Computed values

crystal; system; theory; remark; isotropic hyperfine constant a of ⁵⁵Mn [MHz]; ⁵⁵Mn anisotropic hyperfine coupling b (A∥ = a + 2b) [MHz]
wurtzite GaN; Mn–vacancy complex (Mn_Ga–V_N), charge +2, spin 3/2, about Cs symmetry, nucleus: Mn with 3 N at 1.90 to 1.91 Å, part of the defect and with the most spin; PBEsol on HSE06 geometries; "transition-metal guests' couplings missed their lab check; may be spin-contaminated; the orbital term is left out, and may be large"; -8.01; -16.9